Cd2SnSiP4 (I-4); HSE06; computed band gap Eg 2.0 eV
Li2MgCdN2 (R3m, rhombohedral), at the lattice parameters of Li2MgZnN2; r²SCANh; computed band gap Eg 2.1 eV